Relaxed structures from a DFT study of O on S's site at the Zn core of the 30° Shockley partial in ZnS (F-43m)

They can include metastable forms and reference structures, such as a clean host or a free molecule. Learned potentials proposed many of the starting structures, and made any amorphous part.

The defect in the dipole's cell (OS287Zn288, charge -2), relaxed in r2SCAN:
576
Lattice="20.4859 -18.6917 0.9476 19.2474 18.6917 -1.1336 0 0 15.2456" pbc="T T T"
Zn 12.666 9.69 -0.464
Zn 25.913 9.745 -0.513
S 12.689 12.042 -0.46
S 25.899 12.061 -0.479
S 21.561 5.83 -0.367
Zn 17.114 6.578 -0.368
Zn 23.752 6.621 -0.413
S 17.101 8.921 -0.399
S 23.717 8.949 -0.436
Zn 19.304 9.707 -0.392
S 19.315 12.044 -0.369
Zn 14.903 12.811 -0.383
Zn 21.52 12.84 -0.396
Zn 21.64 3.498 -0.284
Zn 28.261 3.558 -0.267
S 21.551 15.173 -0.33
Zn 17.165 15.94 -0.29
Zn 19.615 0.385 -0.11
Zn 12.996 0.326 -0.029
Zn 17.563 -2.729 0.083
Zn 24.202 -2.724 0.094
S 15.393 -3.522 0.164
S 28.752 -3.441 0.181
Zn 28.741 -5.799 0.29
S 13.266 -6.664 0.363
Zn 11.038 -2.738 0.392
Zn 8.858 -5.848 0.562
S 8.841 -3.548 0.643
S 35.435 -3.54 0.641
Zn 30.963 -2.632 0.559
Zn 4.516 -2.712 0.75
S 37.763 -0.411 0.771
S 31.035 -0.3 0.844
Zn 35.581 0.379 0.829
S 4.582 -0.377 0.855
Zn 2.418 0.408 0.923
Zn 9.137 0.306 0.961
S 35.724 2.71 1.014
Zn 4.832 3.516 1.097
S 9.327 2.675 1.218
Zn 31.143 3.494 1.184
S 31.401 5.826 1.208
Zn 7.123 6.6 1.249
O 29.238 2.964 1.313
S 11.563 5.762 1.408
Zn 27.053 6.655 1.385
S 13.777 8.906 1.448
S 27.017 8.97 1.381
Zn 24.816 12.858 1.438
Zn 11.577 3.375 1.458
S 18.247 5.821 1.544
S 24.865 5.841 1.479
Zn 13.768 6.548 1.488
Zn 20.444 6.601 1.538
S 20.415 8.936 1.512
Zn 15.984 9.687 1.504
Zn 22.615 9.729 1.475
S 16.006 12.031 1.522
S 22.612 12.058 1.502
Zn 18.214 12.82 1.54
S 27.244 -0.381 1.633
S 16.127 2.707 1.599
S 22.759 2.718 1.625
Zn 18.317 3.483 1.624
Zn 24.94 3.508 1.572
S 18.258 15.158 1.608
Zn 20.469 15.959 1.586
S 20.73 -0.399 1.808
Zn 16.319 0.372 1.808
Zn 22.909 0.388 1.782
S 14.171 -0.414 1.881
S 23.082 -15.945 2.035
S 18.688 -3.511 1.996
S 25.354 -3.489 2.01
Zn 20.875 -2.729 1.969
Zn 27.559 -2.659 2.02
Zn 29.216 0.972 1.987
Zn 18.676 -15.181 2.077
S 18.757 -12.847 2.139
S 25.376 -12.829 2.117
Zn 20.961 -12.058 2.106
S 20.986 -9.721 2.12
Zn 23.193 -8.941 2.121
S 16.553 -6.632 2.149
S 23.187 -6.603 2.079
Zn 18.741 -5.84 2.086
Zn 25.394 -5.825 2.112
Zn 14.264 -2.734 2.067
Zn 14.353 -12.094 2.233
S 27.624 -9.733 2.184
Zn 16.566 -8.959 2.173
S 29.849 -6.601 2.214
S 14.377 -9.767 2.261
Zn 29.838 -8.963 2.272
Zn 12.16 -5.879 2.276
S 12.128 -3.589 2.261
Zn 9.971 -8.951 2.408
Zn 32.066 -5.842 2.379
S 32.1 -3.495 2.441
S 9.956 -6.642 2.45
Zn 34.328 -2.741 2.546
S 5.581 -3.513 2.642
Zn 7.796 -2.7 2.569
S 7.835 -0.391 2.749
S 34.457 -0.405 2.709
Zn 38.867 0.391 2.685
S 1.312 -0.392 2.82
Zn 5.705 0.404 2.765
Zn 32.246 0.369 2.781
Zn 34.586 3.496 2.905
S 5.93 2.745 3.004
S 32.383 2.722 3.011
Zn 8.202 3.438 3.109
Zn 28.354 3.426 3.117
Zn 30.327 6.646 3.12
S 8.222 5.81 3.162
S 28.167 5.809 3.226
S 10.455 8.922 3.244
Zn 10.448 6.553 3.296
Zn 12.666 9.691 3.343
Zn 25.915 9.745 3.296
S 12.686 12.043 3.342
S 25.9 12.061 3.332
S 12.768 2.667 3.406
S 26.103 2.724 3.425
S 14.913 5.803 3.405
S 21.563 5.831 3.443
Zn 17.115 6.579 3.443
Zn 23.757 6.619 3.384
S 17.101 8.922 3.412
S 23.719 8.948 3.373
Zn 19.305 9.708 3.419
S 19.314 12.044 3.441
Zn 14.9 12.813 3.425
Zn 21.52 12.84 3.415
S 19.456 2.717 3.542
Zn 14.96 3.453 3.483
Zn 21.644 3.498 3.523
S 21.551 15.173 3.481
Zn 17.164 15.944 3.519
Zn 26.222 0.38 3.586
S 10.935 -0.545 3.703
S 17.45 -0.4 3.728
S 24.029 -0.393 3.694
Zn 19.619 0.386 3.701
Zn 12.995 0.326 3.782
Zn 21.986 -15.169 3.943
S 22.011 -3.499 3.885
Zn 17.565 -2.727 3.894
Zn 24.212 -2.717 3.895
S 19.772 -15.964 3.971
S 22.062 -12.829 4.007
Zn 17.657 -12.068 4.049
Zn 24.279 -12.052 4.022
S 24.307 -9.707 4.03
Zn 19.877 -8.945 4.026
S 19.866 -6.612 3.993
S 26.532 -6.584 4.027
Zn 22.064 -5.832 3.978
S 15.395 -3.521 3.976
S 28.76 -3.411 3.976
S 15.462 -12.864 4.122
S 17.68 -9.735 4.072
Zn 26.524 -8.936 4.08
Zn 15.44 -5.84 4.056
Zn 28.739 -5.771 4.093
Zn 13.282 -8.973 4.174
S 13.267 -6.663 4.172
Zn 11.037 -2.738 4.202
S 11.079 -9.73 4.297
Zn 29.287 0.776 4.341
Zn 8.859 -5.848 4.373
S 35.433 -3.538 4.446
Zn 31.005 -2.716 4.366
S 8.841 -3.548 4.454
Zn 4.516 -2.713 4.561
S 37.761 -0.407 4.581
Zn 35.573 0.378 4.624
S 4.581 -0.378 4.665
S 31.273 -0.429 4.748
Zn 2.418 0.408 4.733
Zn 9.136 0.306 4.772
S 35.712 2.714 4.796
Zn 4.831 3.517 4.908
S 9.327 2.675 5.03
Zn 31.442 3.592 4.977
S 31.46 5.909 5.017
Zn 7.122 6.599 5.059
Zn 27.071 6.616 5.131
S 29.269 2.943 5.245
S 11.563 5.763 5.219
S 27.025 8.946 5.176
Zn 24.817 12.858 5.248
Zn 11.576 3.375 5.269
Zn 24.975 3.511 5.309
S 24.875 5.84 5.279
Zn 13.768 6.549 5.298
Zn 20.446 6.603 5.346
S 13.776 8.907 5.258
S 20.416 8.937 5.323
Zn 15.983 9.687 5.314
Zn 22.617 9.727 5.284
S 16.004 12.032 5.331
S 22.612 12.057 5.313
S 16.127 2.709 5.41
S 22.781 2.725 5.425
Zn 18.317 3.485 5.433
S 18.248 5.823 5.355
Zn 18.213 12.819 5.35
S 18.257 15.158 5.417
Zn 20.469 15.96 5.396
S 27.432 -0.308 5.525
S 20.742 -0.392 5.618
Zn 16.319 0.374 5.618
Zn 22.919 0.396 5.578
S 14.171 -0.413 5.692
S 23.081 -15.945 5.844
S 18.696 -3.502 5.807
S 25.382 -3.464 5.816
Zn 20.883 -2.721 5.777
Zn 27.585 -2.619 5.819
Zn 18.669 -15.181 5.876
S 18.758 -12.845 5.946
S 25.375 -12.828 5.928
Zn 20.963 -12.054 5.915
S 20.991 -9.715 5.93
Zn 23.198 -8.932 5.931
S 23.198 -6.591 5.889
Zn 18.751 -5.829 5.895
Zn 25.406 -5.807 5.918
Zn 14.264 -2.733 5.877
Zn 14.406 -12.043 6.04
S 27.623 -9.733 5.994
Zn 16.588 -8.937 5.983
S 16.563 -6.615 5.96
S 29.847 -6.602 6.018
S 14.4 -9.728 6.072
Zn 29.836 -8.964 6.08
Zn 12.16 -5.879 6.085
S 12.128 -3.588 6.071
Zn 9.972 -8.952 6.213
Zn 32.074 -5.878 6.2
S 9.956 -6.643 6.26
S 32.12 -3.538 6.276
Zn 34.342 -2.759 6.363
Zn 7.796 -2.7 6.38
S 5.581 -3.513 6.453
Zn 38.868 0.393 6.493
S 1.313 -0.391 6.631
S 7.834 -0.391 6.56
S 34.519 -0.423 6.553
Zn 5.704 0.404 6.576
Zn 32.36 0.416 6.6
Zn 34.691 3.515 6.736
S 5.929 2.745 6.815
S 32.501 2.733 6.861
Zn 8.201 3.438 6.92
Zn 30.35 6.668 6.929
S 8.22 5.809 6.973
Zn 28.152 3.652 7.107
S 28.14 5.95 7.092
Zn 10.447 6.551 7.106
S 10.454 8.921 7.053
Zn 25.922 9.734 7.091
S 25.903 12.054 7.138
S 12.769 2.669 7.217
S 14.913 5.805 7.217
Zn 23.764 6.617 7.186
S 17.101 8.923 7.223
S 23.724 8.945 7.181
Zn 12.668 9.68 7.16
Zn 19.305 9.708 7.23
S 12.692 12.03 7.166
Zn 14.906 12.803 7.24
Zn 21.52 12.84 7.225
Zn 26.211 0.431 7.346
S 19.461 2.721 7.349
S 26.027 2.754 7.269
Zn 14.96 3.454 7.295
Zn 21.65 3.501 7.317
S 21.569 5.832 7.251
Zn 17.115 6.58 7.254
S 19.314 12.045 7.253
S 21.55 15.172 7.292
Zn 17.173 15.937 7.335
S 10.934 -0.544 7.513
S 17.451 -0.396 7.538
S 24.049 -0.386 7.497
Zn 19.62 0.39 7.507
Zn 12.994 0.327 7.592
S 22.021 -3.491 7.695
Zn 17.567 -2.723 7.704
Zn 24.223 -2.717 7.695
S 19.767 -15.961 7.776
Zn 21.984 -15.169 7.751
S 22.062 -12.829 7.818
Zn 24.279 -12.052 7.832
S 24.307 -9.706 7.841
Zn 19.887 -8.938 7.837
S 19.872 -6.605 7.803
S 26.531 -6.584 7.838
Zn 22.071 -5.826 7.787
S 15.397 -3.515 7.787
S 28.754 -3.424 7.793
S 15.487 -12.849 7.936
Zn 17.68 -12.055 7.863
S 17.69 -9.724 7.884
Zn 26.523 -8.938 7.89
Zn 15.445 -5.833 7.868
Zn 28.742 -5.792 7.902
Zn 13.289 -8.959 7.985
S 13.27 -6.652 7.985
Zn 11.037 -2.737 8.012
S 11.085 -9.711 8.111
Zn 8.859 -5.848 8.182
Zn 30.988 -2.761 8.164
S 8.841 -3.548 8.265
S 35.443 -3.547 8.266
Zn 4.516 -2.713 8.372
S 37.787 -0.414 8.403
S 4.581 -0.378 8.477
S 31.202 -0.404 8.493
Zn 2.418 0.409 8.545
Zn 35.614 0.383 8.458
Zn 9.136 0.306 8.583
S 35.753 2.714 8.638
Zn 4.828 3.516 8.719
S 9.326 2.675 8.841
Zn 31.464 3.586 8.767
S 31.448 5.891 8.827
Zn 29.256 0.63 8.893
Zn 7.121 6.599 8.87
S 29.255 2.872 9.031
S 11.562 5.762 9.03
Zn 27.031 6.684 9.004
S 27.015 8.993 9.009
Zn 11.576 3.375 9.08
S 24.859 5.853 9.106
Zn 13.769 6.547 9.112
S 13.777 8.904 9.075
S 20.419 8.936 9.133
Zn 15.984 9.684 9.128
Zn 22.62 9.726 9.093
S 16.007 12.029 9.148
S 22.614 12.055 9.122
Zn 24.82 12.853 9.056
S 16.13 2.711 9.22
S 22.749 2.722 9.245
Zn 18.322 3.486 9.243
Zn 24.916 3.529 9.163
S 18.25 5.824 9.165
Zn 20.448 6.601 9.155
Zn 18.215 12.817 9.164
S 18.26 15.155 9.235
Zn 20.472 15.958 9.21
S 20.741 -0.394 9.424
S 27.312 -0.384 9.357
Zn 16.316 0.376 9.426
Zn 22.916 0.396 9.381
S 14.169 -0.411 9.502
S 18.695 -3.503 9.617
S 25.364 -3.481 9.632
Zn 20.882 -2.723 9.587
S 23.077 -15.944 9.655
Zn 18.704 -15.176 9.7
S 25.374 -12.828 9.739
Zn 20.971 -12.052 9.729
S 20.992 -9.715 9.743
Zn 23.198 -8.936 9.744
S 23.192 -6.596 9.702
Zn 18.75 -5.831 9.706
Zn 25.4 -5.827 9.733
Zn 14.264 -2.73 9.688
Zn 27.58 -2.728 9.664
S 18.768 -12.841 9.763
Zn 14.405 -12.051 9.849
S 27.623 -9.733 9.805
Zn 16.586 -8.94 9.794
S 16.562 -6.617 9.771
S 29.848 -6.604 9.832
S 14.396 -9.736 9.882
Zn 29.838 -8.968 9.892
Zn 12.161 -5.873 9.898
S 12.128 -3.584 9.883
Zn 9.975 -8.942 10.028
Zn 32.073 -5.874 10.011
S 9.957 -6.635 10.074
S 32.111 -3.521 10.082
Zn 34.344 -2.765 10.174
Zn 7.796 -2.7 10.191
S 5.582 -3.516 10.262
S 34.486 -0.421 10.349
Zn 38.879 0.393 10.317
S 1.32 -0.393 10.447
S 7.835 -0.391 10.371
Zn 5.705 0.404 10.387
Zn 32.34 0.423 10.416
S 5.929 2.745 10.625
Zn 34.684 3.514 10.554
S 32.479 2.735 10.671
Zn 8.201 3.438 10.731
S 8.221 5.809 10.784
Zn 30.35 6.66 10.752
S 28.146 5.908 10.9
Zn 10.447 6.551 10.918
S 10.454 8.921 10.866
Zn 25.912 9.751 10.928
S 12.769 2.669 11.028
Zn 28.144 3.61 10.975
S 14.914 5.803 11.029
Zn 23.75 6.624 11.016
S 17.103 8.921 11.036
S 23.718 8.95 10.999
Zn 12.666 9.688 10.972
Zn 19.307 9.705 11.041
S 12.686 12.042 10.98
S 25.899 12.066 10.958
Zn 21.522 12.838 11.036
S 26.015 2.742 11.088
Zn 14.961 3.453 11.106
S 21.561 5.833 11.068
Zn 17.116 6.578 11.065
S 19.317 12.042 11.065
Zn 14.903 12.806 11.053
S 21.553 15.171 11.104
Zn 17.168 15.94 11.147
Zn 26.163 0.43 11.24
S 19.456 2.719 11.164
Zn 21.643 3.503 11.151
S 10.935 -0.543 11.326
S 17.444 -0.399 11.345
S 24.017 -0.399 11.309
Zn 19.61 0.388 11.311
Zn 12.995 0.328 11.405
S 22.009 -3.499 11.507
Zn 17.565 -2.726 11.515
Zn 24.208 -2.73 11.52
S 19.775 -15.962 11.606
Zn 21.99 -15.169 11.57
S 22.063 -12.829 11.633
Zn 24.28 -12.054 11.646
S 19.866 -6.61 11.615
Zn 22.064 -5.833 11.602
S 15.394 -3.518 11.598
S 28.751 -3.44 11.622
S 15.478 -12.852 11.748
Zn 17.675 -12.058 11.675
S 17.685 -9.728 11.695
S 24.305 -9.708 11.654
Zn 19.883 -8.942 11.65
Zn 26.522 -8.945 11.704
S 26.527 -6.59 11.653
Zn 15.442 -5.837 11.679
Zn 28.741 -5.811 11.723
Zn 13.286 -8.965 11.797
S 13.268 -6.657 11.796
Zn 11.038 -2.736 11.826
S 11.081 -9.721 11.921
Zn 8.859 -5.845 11.997
Zn 30.988 -2.758 11.989
S 8.841 -3.546 12.077
S 35.435 -3.543 12.08
Zn 4.518 -2.715 12.182
S 37.764 -0.41 12.21
S 4.585 -0.379 12.289
S 31.183 -0.403 12.295
Zn 35.586 0.385 12.272
Zn 9.136 0.307 12.395
Zn 2.423 0.408 12.36
S 35.721 2.715 12.465
Zn 4.833 3.516 12.532
Zn 31.455 3.569 12.608
S 31.44 5.88 12.644
S 9.327 2.676 12.652
Zn 7.123 6.597 12.683
Zn 29.254 0.619 12.823
S 11.563 5.763 12.842
Zn 27.044 6.647 12.832
S 27.018 8.965 12.82
S 29.248 2.862 12.896
Zn 11.577 3.375 12.892
S 24.86 5.848 12.919
Zn 13.769 6.548 12.923
S 13.777 8.906 12.884
S 20.415 8.936 12.947
Zn 15.984 9.685 12.938
Zn 22.614 9.729 12.91
S 22.612 12.058 12.936
Zn 24.815 12.861 12.874
S 16.127 2.707 13.033
Zn 24.952 3.528 13.025
S 18.246 5.821 12.979
Zn 20.442 6.602 12.973
S 16.007 12.03 12.957
Zn 18.215 12.818 12.974
S 18.26 15.156 13.043
Zn 20.472 15.958 13.02
S 22.768 2.726 13.064
Zn 18.316 3.483 13.058
S 20.715 -0.398 13.23
S 27.29 -0.396 13.163
Zn 16.319 0.371 13.241
Zn 22.88 0.398 13.193
S 14.171 -0.414 13.315
S 18.688 -3.508 13.428
S 25.352 -3.488 13.448
Zn 20.874 -2.727 13.402
S 23.083 -15.946 13.47
Zn 18.68 -15.18 13.519
Zn 20.963 -12.057 13.542
S 23.187 -6.602 13.515
Zn 18.745 -5.836 13.519
Zn 25.394 -5.832 13.55
Zn 14.263 -2.734 13.501
Zn 27.567 -2.736 13.496
S 18.757 -12.846 13.577
S 25.376 -12.829 13.552
S 20.987 -9.72 13.556
S 27.624 -9.735 13.618
Zn 16.58 -8.946 13.606
Zn 23.193 -8.942 13.556
S 16.557 -6.623 13.582
S 29.849 -6.608 13.649
Zn 14.394 -12.057 13.666
S 14.39 -9.741 13.694
Zn 29.839 -8.97 13.706
Zn 12.16 -5.879 13.711
S 12.128 -3.589 13.695
Zn 9.971 -8.95 13.842
Zn 32.066 -5.853 13.83
S 9.955 -6.642 13.885
S 32.094 -3.503 13.911
Zn 34.328 -2.758 13.988
Zn 7.797 -2.699 14.004
S 5.582 -3.511 14.077
Zn 38.87 0.391 14.123
S 7.837 -0.39 14.184
S 34.465 -0.416 14.158
Zn 5.706 0.404 14.2
S 1.314 -0.393 14.255
Zn 32.308 0.411 14.29
S 5.931 2.745 14.438
Zn 34.619 3.505 14.386
S 32.414 2.734 14.529
Zn 8.202 3.438 14.544
S 8.222 5.809 14.597
Zn 30.335 6.655 14.575
S 28.15 5.872 14.72
Zn 10.448 6.552 14.731
S 10.455 8.922 14.679
S 12.768 2.667 14.84
S 14.913 5.803 14.84
S 26.077 2.74 14.92
Zn 14.96 3.452 14.918
Zn 26.12 0.416 15.048
S 19.454 2.716 14.976
S 10.936 -0.545 15.138
S 23.969 -0.401 15.103
S 17.447 -0.402 15.162
S 22.002 -3.504 15.319
S 19.772 -15.964 15.412
Zn 21.987 -15.171 15.38
S 22.061 -12.831 15.443
S 19.861 -6.615 15.427
Zn 22.059 -5.837 15.415
Zn 17.659 -12.066 15.489
Zn 24.278 -12.056 15.457
S 17.677 -9.735 15.508
S 24.305 -9.71 15.465
Zn 19.875 -8.948 15.462
Zn 26.522 -8.944 15.515
S 26.528 -6.592 15.464
Zn 15.44 -5.841 15.492
S 15.462 -12.86 15.563
Zn 13.283 -8.972 15.612
S 11.079 -9.726 15.732
